Computed values

RbCa₂PuCl₈ (space group P2/m) by r²SCAN+rVV10 → calculated band gap 0.98 eV
RaAc2Mn2O7 (space group I4/mmm) by r²SCAN+U → volume 14.3 Å³/atom
CoSb₂O₆ (space group P3̄1m) by r²SCAN+U → hole mass (in the ab plane) 6.2 m_e, hole mass (along c) 26 m_e
La₈Ag₂Zn (space group C2/m) by r²SCAN → nearest neighbours (La–Ag) 3.01 Å, nearest neighbours (La–Zn) 3.20 Å
Ba₂Pd₃AgSb₄ (space group P4̄m2) by r²SCAN+rVV10 → plasma frequency 3.99 eV, rms Fermi velocity 5.88 ×10⁵ m/s, resistivity times mean free path 19.3 ×10⁻¹⁶ Ω m², lowest plasma frequency 3.10 eV, highest plasma frequency 4.36 eV, resistivity times mean free path along best axis 16.2 ×10⁻¹⁶ Ω m²
Ca₂Au₃Zn₄Sn (space group P4̄m2) by r²SCAN → mean Bader charge (Ca) 1.46 e, mean Bader charge (Au) -1.16 e, mean Bader charge (Zn) 0.15 e, mean Bader charge (Sn) -0.05 e
LaMnFeO₅ (space group Pbam) by r²SCAN+U → field gradient Vzz (La) 11.8 ×10²¹ V/m², field gradient's asymmetry (La) 0.31, quadrupole coupling size (La) 58.9 MHz, highest NQR line (La) 12.5 MHz, field gradient Vzz (Mn) -3.20 ×10²¹ V/m², field gradient's asymmetry (Mn) 0.75
MgZrCl₆ (space group P3̄1c) by r²SCAN+rVV10 → nearest neighbours (Zr–Cl) 2.48 Å, nearest neighbours (Mg–Cl) 2.50 Å
C₅H₁₆Cl₂O₉P₂Zn (space group P1̄) by r²SCAN → r2SCAN gap without the coupling 5.07 eV
Cs5Am2S4AtCl8 (space group Immm) by r²SCAN+rVV10 → nearest neighbours (S–S) 2.01 Å, nearest neighbours (Am–Cl) 2.69 Å, nearest neighbours (Cs–Cl) 3.45 Å, nearest neighbours (Cs–At) 3.71 Å
Sr2PtGe3 (space group Pmm2) by r²SCAN → mean Bader charge (Sr) 1.42 e, mean Bader charge (Pt) -1.32 e, mean Bader charge (Ge) -0.51 e
BaRhAgSn₂ (space group I4̄m2) by r²SCAN → interband ε2 (0.5 eV) 34, interband ε2 (0.75 eV) 19, interband ε2 (1 eV) 16, interband ε2 (1.25 eV) 14, interband ε2 (1.5 eV) 9.2, interband ε2 (2 eV) 8.4
AgPuF₆ (space group R3̄) by r²SCAN → electron density of states mass 40 m_e, effective density of conduction states at 300 K 6.4e+21 per cm³, distance to the next conduction band of its spin 0.40 eV, distance to the conduction bottom of the other spin 0.43 eV, hole mass 12 m_e, hole density of states mass 11 m_e
GaPTeS3 (space group P1) by r²SCAN+rVV10 → mean Bader charge (Ga) 1.12 e, mean Bader charge (P) 1.04 e, mean Bader charge (Te) -0.01 e, mean Bader charge (S) -0.72 e
Cu2Br13 (space group P-1) by r²SCAN+rVV10 → hole mass (at 2° from [101]) 1.7 m_e, hole mass (at 5° from [10−1]) 19 m_e
SrCa₂Pd₃Pt₆ (space group R3̄m) by r²SCAN → resistivity times mean free path along worst axis 55.5 ×10⁻¹⁶ Ω m²